Simulation summary

We ran r2SCAN on Al1 Fe1 Ru1 Ta1 (space group P4/nmm) and found that its formation energy per atom is -0.54 eV atom⁻¹.